[r2SCAN ΔSCF] a-GaZnO (Ga:Zn = 2:1), O atom (neighbours Ga at 1.84 Å (which has 4 O), Ga at 1.86 Å (4 O), Zn at 1.91 Å (4 O)), defect-free, quenched sample 1 (remark: not checked against measurements; a learned potential made the glass): core-electron binding energy shift ΔCEBE of O 1s from the O mean in the defect-free film = 0.31 eV
[r2SCAN ΔSCF] a-InZnO (In:Zn = 1:3), O atom (neighbours Zn at 1.94 Å (which has 3 O), Zn at 1.95 Å (4 O), In at 2.10 Å (6 O), Zn at 2.16 Å (4 O); 2.48 Å from the defect) at interstitial H (charge -1; as H on metal; nearest metals Zn at 1.7 Å, Zn at 1.8 Å, Zn at 2.5 Å, Zn at 2.6 Å and Zn at 3.0 Å) (remark: not checked against measurements; a learned potential made the glass; usually not the lowest form at this charge; includes a lasting rearrangement of the glass; without the cell's charged background, about 0.2 eV higher per unit of positive charge): core-electron binding energy shift ΔCEBE of O 1s from the O mean in the defect-free film = -0.46 eV
[HSE06 ΔSCF on r2SCAN+rVV10 geometries] amorphous Al2O3 with 7.2 OH groups/nm², O atom (bonded to C, and to Al of the surface) of intact adsorbed tBuCOOH, coverage 0.90 per nm² (remark: not checked against measurements; one small patch, and a learned potential made the glass; the surface is metastable, as it has a lower form): core-level O 1s binding-energy shift (relative to O bonded to C in gaseous tBuCOOH) = 0.49 eV
[LAK ΔSCF on r2SCAN geometries] low-density non-crystalline InGaZnO4 (mass density 5.24 g/cm³), O atom (neighbours Zn at 1.97 Å (which has 4 O), Zn at 1.99 Å (4 O), In at 2.15 Å (4 O), In at 2.20 Å (6 O); 2.56 Å from the defect) at an O vacancy holding one H (charge +1; as H on metal; the missing O was bonded to 2 In and 1 Zn; nearest metals In at 2.0 Å, In at 2.1 Å, Zn at 2.2 Å, Zn at 3.1 Å and Ga at 3.2 Å) (remark: not checked against measurements; a learned potential made the glass; without the cell's charged background, about 0.2 eV higher per unit of positive charge): core-electron binding energy shift ΔCEBE of O 1s from the O mean in the defect-free film = 0.08 eV
[LAK ΔSCF on r2SCAN geometries] a-GaZnO (Ga:Zn = 1:1), random atom, defect-free (remark: not checked against measurements; a learned potential made the glass): shift in O 1s core-electron binding energy (ΔCEBE) from the O average of the film without defects, maximum of 16 sites = 0.25 eV, 1σ spread of the O 1s core-level binding-energy shift over 16 sites = 0.23 eV, O 1s XPS binding energy shift from the oxygen average of the defect-free film, mean of the 7 sites coordinated to 2 Ga and 1 Zn = -0.08 eV, O 1s XPS binding energy shift from the oxygen average of the defect-free film, mean of the 3 sites coordinated to 1 Ga and 2 Zn = -0.29 eV, O 1s XPS binding energy shift from the oxygen average of the defect-free film, mean of the 3 sites coordinated to 1 Ga and 3 Zn = -0.10 eV, mean shift in Zn 2p core-electron binding energy (ΔCEBE) across 4 sites, measured from the zinc average in the defect-free film = -0.17 eV
[HSE06 ΔSCF on r2SCAN geometries] amorphous In-Ga-Zn oxide (In:Ga:Zn = 1:3:2), O atom (neighbours Ga at 1.83 Å (which has 4 O), Ga at 1.87 Å (4 O), Zn at 1.95 Å (3 O); 3.08 Å from the defect) at interstitial H (charge -1; as H on metal; nearest metals Zn at 1.7 Å, Zn at 1.7 Å, Ga at 2.8 Å, Ga at 3.0 Å and Ga at 3.4 Å) (remark: not checked against measurements; a learned potential made the glass; usually not the lowest form at this charge; without the cell's charged background, about 0.2 eV higher per unit of positive charge): core-electron binding energy shift ΔCEBE of O 1s from the O mean in the defect-free film = 0.26 eV
[LAK ΔSCF on r2SCAN geometries] a-In–Ga–Zn–O with cation ratio In:Ga:Zn = 1:2:1, O atom (of a hydroxyl; neighbours Ga at 1.87 Å (which has 4 O), In at 2.13 Å (5 O); H at 1.001 Å; 1.0 Å from the defect) at interstitial H (charge +1; as a hydroxyl; nearest metals In at 2.5 Å, Ga at 2.5 Å, In at 2.6 Å, Ga at 3.0 Å and Ga at 3.0 Å) (remark: a learned potential made the glass; includes a lasting rearrangement of the glass; without the cell's charged background, about 0.2 eV higher per unit of positive charge): core-electron binding energy shift ΔCEBE of O 1s from the O mean in the defect-free film = 1.40 eV
[r2SCAN ΔSCF on r2SCAN+rVV10 geometries] bare Cu(111), O atom (bonded to C and Si, and to Cu of the surface) of intact adsorbed SiMe3(OMe), coverage 1.14 per nm² (remark: not checked against measurements): core-level O 1s binding-energy shift (relative to O bonded to C and Si in gaseous SiMe3(OMe), after adding the adsorbate-free surface's work function) = -0.48 eV, initial-state part of the O 1s shift (relative to O bonded to C and Si in gaseous SiMe3(OMe), after adding the adsorbate-free surface's work function) = 1.80 eV, final-state (screening) part of the O 1s shift (relative to O bonded to C and Si in gaseous SiMe3(OMe), after adding the adsorbate-free surface's work function) = -2.28 eV